## CaPu2Se4 [I-42d, no. 122]
r2SCAN shifted to the HSE06 gap results
zero-frequency electronic refractive index: 2.76
high-frequency relative permittivity: 7.64
real part of the complex refractive index at 589 nm: 3.24
long-wavelength refractive-index anisotropy: 0.020
Δn(589 nm): 0.033
direct-transition absorption onset at α = 1 × 10⁴ cm⁻¹: 2.26 eV

## LiBe2AlTe4 [I-42m, no. 121]
r2SCAN shifted to the HSE06 gap + SOC results
zero-frequency electronic refractive index: 2.55
high-frequency relative permittivity: 6.48
real part of the complex refractive index at 589 nm: 2.72
long-wavelength refractive-index anisotropy: 0.022
Δn(589 nm): 0.028
direct-transition absorption onset at α = 1 × 10⁴ cm⁻¹: 3.32 eV